Simulation summary

[PBE+D3(BJ)] CdCl2-type cadmium dibromide, +3% uniaxial deformation along [11-20]: m_e* = 0.27 mₑ
[r²SCAN] L11 PtCu, under 3 GPa: volumetric change = -1.327 %